Calculations on K6PbBr8 (space group R-3) with r2SCAN+rVV10 yield a cell volume per atom of 34.6 Å^3/atom. Calculations on ScV2Fe9 (space group R-3m) with DFT-r2SCAN yield a site-resolved magnetic moment (Sc) of -0.46 μB and a site-resolved magnetic moment (V) of -2.37 μB.